1. C18H18ClNOS [P-1]: HSE calculated band gap 3.1 eV
2. YSI [Pmmn]: r2SCAN+rVV10 electron band mass 1.30 m0